First-principles data

RbCdSbCl6 (P312, No. 149); HSE06; calculated band gap 4.4 eV
Ta2GaC MAX phase (P63/mmc), Sn substituting for Ta, 1 in 16; MS-PBEl; density of states within about 0.4 eV of the Fermi level 0.359 states/eV per atom